First-principles data

orthorhombic Ba₃P₄Ru₂ (space group Aem2)
functional: r2SCAN
cell volume per atom: 26 Å^3/atom

monoclinic PtSe₄Y₂ (space group P2₁/c)
functional: r2SCAN+rVV10
cell volume per atom: 24 Å^3/atom

cubic Co₂Mg₃ (space group P4₁32)
functional: r2SCAN
cell volume per atom: 16 Å^3/atom

orthorhombic GeTe₆Y₂Zr (space group Pmn2₁)
functional: r2SCAN+rVV10
cell volume per atom: 28 Å^3/atom